Crystal & Symmetry & System & Theory & Result \\
\hline
Sr$_{4}$SnSe$_{5}$ & I4 & for T = 600 K & r2SCAN+rVV10 & lattice thermal conductivity (κ$_{l}$) along [100] 1.5 W/m·K; κ$_{lat}$ (b axis) 1.5 W/m·K; lattice thermal conductivity along the c axis 1.5 W/m·K \\
LiGdSe$_{2}$ & R$\bar{3}$m & - & r2SCAN & atomic volume 23.7 Å³ per atom \\
TaVO4 & I41md & at 300 K & r2SCAN+U & Λ$_{median}$ of heat-carrying phonons 61 nm; median phonon group velocity (heat-carrying modes) 3.2 km/s; median lifetime of heat-carrying phonons 14 ps \\
chalcopyrite In$_{0.5}$Ga$_{0.5}$P & - & electron transport & HSE06+SOC & Seebeck coefficient α for a doping density of 1e+18/cm³ at 900 K -471 μV/K; Seebeck coefficient α for a doping density of 1e+19/cm³ at 900 K -303 μV/K; Seebeck coefficient α for a doping density of 1e+20/cm³ at 900 K -225 μV/K \\
SrZnO$_{2}$ & Pnma & - & r2SCAN & pressure dependence ∂ν$_{i}$/∂P of the highest-frequency vibration 5.2 cm-1/GPa; mode Grüneisen parameter of the highest-frequency phonon 0.83; lowest mode Grüneisen constant from 50 cm-1 upwards 0.08; bulk modulus B 103 GPa \\
CaMnOS & Cmc2$_{1}$ & - & r2SCAN & average second-order on-site IFC of Ca atoms 107 N/m; average second-order on-site IFC of Mn atoms 146 N/m; average second-order on-site IFC of O atoms 161 N/m; average second-order on-site IFC of S atoms 106 N/m \\
Si$_{2}$Te$_{3}$ & P$\bar{3}$1m & for T = 300 K & r2SCAN+rVV10 & phonon thermal conductivity 3.4 W/m·K; isotopically pure κ$_{ph}$ 3.4 W/m·K; κ$_{L}$ at 100 nm grain size 2.2 W/m·K; lattice contribution to the thermal diffusivity 2.4 mm²/s; volumetric specific heat at constant volume 1.37 MJ/(m³ K); anharmonic phonon linewidth as a percentage of phonon frequency (weighted by heat capacity) 3.0 \\
VS & Cmcm & - & r2SCAN & rms displacement of V along the a axis at 298 K 0.078 Å; rms displacement of V along the b axis at 298 K 0.074 Å; rms vibrational amplitude of vanadium in the c direction at 298 K 0.072 Å; rms displacement of S along the a axis at 298 K 0.070 Å; rms displacement of S along the b axis at 298 K 0.070 Å; rms vibrational amplitude of sulfur in the c direction at 298 K 0.074 Å \\